Computed values

Calculations on MoSi2 on GaAs(001) with r²SCAN yield an interface energy of 2.16 J/m².
With r2SCAN+rVV10, we obtain for the tetragonal zirconia-type ZrO2(101)–Sr(111) interface a spacing of 1.84 Å.
Calculations on ErSi on AlN(000-1) with r2SCAN with HSE06 band edges (remark: this method failed its lab check; 4f levels left out) yield an electron barrier of 2.45 eV and a hole barrier of 3.16 eV.
Calculations on Fd-3m MgAl2O4(111) on R-3 La4Ti3O12(0001) with r2SCAN+rVV10 with HSE06 band edges yield a valence offset (film less substrate) of 0.03 eV and a conduction offset (film less substrate) of 2.80 eV.